## clean Ge(100)-p(2×2) with buckled dimers, surface Ge atom (bonded to 3 Ge, and to Cl of the adsorbate; 0.6 Å below the adsorbate-free surface's top heavy atom) beside intact adsorbed ZrCl4, at a coverage of 0.78/nm²
r2SCAN+rVV10 results
smallest bonded Ge–Ge distance: 2.48 Å
Ge-Ge bond length (max): 2.59 Å
bond length between surface Ge and adsorbate Cl: 2.50 Å